Simulation summary

DFT (r2SCAN) predicts that a Ga atom (bonded to 4 O; 3.99 Å from the defect) at an O vacancy holding one H (charge -1; as H on metal; the missing O was bonded to 2 Ga and 1 Zn; nearest metals Ga at 1.6 Å, Ga at 1.6 Å, Zn at 2.3 Å, Ga at 2.9 Å and Ga at 3.1 Å) in gallium zinc oxide (amorphous, 5 Ga per 1 Zn) (remark: not checked against measurements; a learned potential made the glass; metals trap two of the electrons; without the cell's charged background, about 0.2 eV higher per unit of positive charge; with the core hole its sign may differ) has a Ga 1s binding energy shift in the initial-state approximation, relative to the Ga mean in the pristine film of 0.22 eV and a change in the atom's initial-state Ga 1s binding energy on introducing the defect of 0.09 eV. DFT (r2SCAN) gives a Ga atom (bonded to 4 O; 2.60 Å from the defect) at interstitial H (charge -1; as a hydroxyl; nearest metals Zn at 2.4 Å, Ga at 2.4 Å, Ga at 2.4 Å, Zn at 2.5 Å and Ga at 2.6 Å) in gallium zinc oxide (amorphous, 2 Ga per 1 Zn) (remark: not checked against measurements; a learned potential made the glass; metals trap two of the electrons; includes a lasting rearrangement of the glass; without the cell's charged background, about 0.2 eV higher per unit of positive charge; with the core hole its sign may differ) a Ga 1s binding energy shift in the initial-state approximation, relative to the Ga mean in the pristine film of -0.40 eV and a change in the atom's initial-state Ga 1s binding energy on introducing the defect of -0.07 eV. DFT (r2SCAN) predicts that a Ga atom (bonded to 4 O; 3.57 Å from the defect) at an O vacancy (charge 0; the missing O was bonded to 1 Ga and 3 Zn; nearest metals Zn at 1.2 Å, Ga at 1.4 Å, Zn at 3.0 Å, Zn at 3.2 Å and Ga at 3.2 Å) in amorphous 1:3:2 indium-gallium-zinc oxide (remark: not checked against measurements; a learned potential made the glass; includes a lasting rearrangement of the glass; with the core hole its sign may differ) has a Ga 1s binding energy shift in the initial-state approximation, relative to the Ga mean in the pristine film of 0.00 eV and a change in the atom's initial-state Ga 1s binding energy on introducing the defect of -0.12 eV. DFT (r2SCAN) predicts that a Ga atom (bonded to 4 O; 3.32 Å from the defect) at interstitial H (charge -1; as a hydroxyl; nearest metals In at 2.4 Å, In at 2.5 Å, In at 2.5 Å, In at 2.9 Å and Ga at 3.2 Å) in indium gallium oxide (amorphous, 2 In per 1 Ga) (remark: not checked against measurements; a learned potential made the glass; it may ionize in a larger cell; metals trap two of the electrons, and in HSE06 such forms are almost never as stable as charge +1; includes a lasting rearrangement of the glass; without the cell's charged background, about 0.2 eV higher per unit of positive charge; with the core hole its sign may differ) has a Ga 1s binding energy shift in the initial-state approximation, relative to the Ga mean in the pristine film of 0.22 eV and a change in the atom's initial-state Ga 1s binding energy on introducing the defect of 0.25 eV. DFT (r2SCAN) gives a Ga atom (bonded to 5 O; 3.52 Å from the defect) at an O vacancy holding one H (charge -1; as H on metal; the missing O was bonded to 1 In and 2 Ga; nearest metals Ga at 1.7 Å, In at 1.8 Å, Ga at 2.2 Å, Ga at 3.2 Å and Ga at 3.3 Å) in indium gallium oxide (amorphous, 1 In per 5 Ga) (remark: not checked against measurements; a learned potential made the glass; metals trap two of the electrons, and in HSE06 such forms are almost never as stable as charge +1; without the cell's charged background, about 0.2 eV higher per unit of positive charge; with the core hole its sign may differ) a Ga 1s binding energy shift in the initial-state approximation, relative to the Ga mean in the pristine film of -0.38 eV and a change in the atom's initial-state Ga 1s binding energy on introducing the defect of -0.14 eV. DFT (r2SCAN) gives a Ga atom (bonded to 4 O; 3.97 Å from the defect) at an O vacancy with one H 2.4 Å away (charge -1; as H on metal; the missing O was bonded to 1 In and 2 Ga; the metals nearest to the vacant site are Ga at 1.3 Å, In at 1.9 Å, Ga at 2.2 Å, Ga at 3.6 Å and In at 3.6 Å) in amorphous In-Ga oxide (In:Ga = 1:1) (remark: not checked against measurements; a learned potential made the glass; metals trap two of the electrons, and in HSE06 such forms are almost never as stable as charge +1; without the cell's charged background, about 0.2 eV higher per unit of positive charge; with the core hole its sign may differ) a Ga 1s binding energy shift in the initial-state approximation, relative to the Ga mean in the pristine film of 0.05 eV and a change in the atom's initial-state Ga 1s binding energy on introducing the defect of -0.19 eV. DFT (r2SCAN) predicts that a Ga atom (bonded to 4 O; 2.64 Å from the defect) at interstitial H (charge -1; as H on metal; nearest metals In at 1.8 Å, In at 1.9 Å, Ga at 2.6 Å, Ga at 3.0 Å and Ga at 3.1 Å) in indium gallium oxide (amorphous, 1 In per 2 Ga) (remark: not checked against measurements; a learned potential made the glass; usually not the lowest form at this charge; includes a lasting rearrangement of the glass; without the cell's charged background, about 0.2 eV higher per unit of positive charge; with the core hole its sign may differ) has a Ga 1s binding energy shift in the initial-state approximation, relative to the Ga mean in the pristine film of 0.10 eV and a change in the atom's initial-state Ga 1s binding energy on introducing the defect of -0.08 eV. DFT (r2SCAN) predicts that a Ga atom (bonded to 5 O and 1 H; to 6 O without the defect; 2.11 Å from the defect) at an O vacancy holding one H (charge +1; as H on metal; the missing O was bonded to 1 In and 3 Ga; nearest metals Ga at 1.9 Å, Ga at 2.1 Å, Ga at 2.5 Å, In at 2.5 Å and Ga at 3.2 Å) in amorphous 1:4:1 indium-gallium-zinc oxide (remark: not checked against measurements; a learned potential made the glass; without the cell's charged background, about 0.2 eV higher per unit of positive charge; with the core hole its sign may differ) has a Ga 1s binding energy shift in the initial-state approximation, relative to the Ga mean in the pristine film of -0.11 eV and a change in the atom's initial-state Ga 1s binding energy on introducing the defect of 0.43 eV. DFT (r2SCAN) predicts that a Ga atom (bonded to 4 O; 3.83 Å from the defect) at an O vacancy holding one H (charge -1; as H on metal; the missing O was bonded to 1 Ga and 2 Zn; nearest metals Zn at 1.5 Å, Zn at 2.1 Å, Ga at 2.7 Å, Ga at 2.9 Å and Ga at 3.4 Å) in gallium zinc oxide (amorphous, 1 Ga per 1 Zn) (remark: not checked against measurements; a learned potential made the glass; metals trap two of the electrons; without the cell's charged background, about 0.2 eV higher per unit of positive charge; with the core hole its sign may differ) has a Ga 1s binding energy shift in the initial-state approximation, relative to the Ga mean in the pristine film of 0.14 eV and a change in the atom's initial-state Ga 1s binding energy on introducing the defect of 0.12 eV. DFT (r2SCAN) predicts that a Ga atom (bonded to 4 O; 2.41 Å from the defect) at interstitial H (charge -1; as a hydroxyl; nearest metals Ga at 2.4 Å, Zn at 2.4 Å, In at 2.5 Å, In at 2.8 Å and Ga at 3.3 Å) in amorphous InGaZnO4 quenched at 3 K/ps (remark: not checked against measurements; a learned potential made the glass; it may ionize in a larger cell; metals trap two of the electrons, and in HSE06 such forms are almost never as stable as charge +1; includes a lasting rearrangement of the glass; without the cell's charged background, about 0.2 eV higher per unit of positive charge; with the core hole its sign may differ) has a Ga 1s binding energy shift in the initial-state approximation, relative to the Ga mean in the pristine film of -0.07 eV and a change in the atom's initial-state Ga 1s binding energy on introducing the defect of 0.08 eV. DFT (r2SCAN) predicts that a Ga atom (neighbours O at 1.83, 1.94, 2.03 and 2.06 Å; H at 1.62 Å; nearest metal Ga at 3.06 Å; 1.62 Å from the defect) at an O vacancy holding two H (charge 0; as two H on metals; the missing O was bonded to 3 Ga; nearest metals Ga at 1.6 Å, Ga at 2.0 Å, Ga at 2.1 Å, Ga at 3.0 Å and Ga at 3.6 Å) in amorphous Ga2O3 (remark: not checked against measurements; a learned potential made the glass; with the core hole its sign may differ) has a Ga 1s binding energy shift in the initial-state approximation, relative to the Ga mean in the pristine film of -0.03 eV and a change in the atom's initial-state Ga 1s binding energy on introducing the defect of 0.26 eV. DFT (r2SCAN) gives a Ga atom (bonded to 4 O; to 5 O without the defect; 3.60 Å from the defect) at an O vacancy (charge +2; the missing O was bonded to 1 In and 2 Ga; nearest metals In at 1.9 Å, Ga at 2.2 Å, Ga at 2.7 Å, Ga at 3.4 Å and Ga at 3.5 Å) in amorphous 3:2:1 indium-gallium-zinc oxide (remark: not checked against measurements; a learned potential made the glass; includes a lasting rearrangement of the glass; without the cell's charged background, about 0.2 eV higher per unit of positive charge; with the core hole its sign may differ) a Ga 1s binding energy shift in the initial-state approximation, relative to the Ga mean in the pristine film of 0.32 eV and a change in the atom's initial-state Ga 1s binding energy on introducing the defect of 0.22 eV.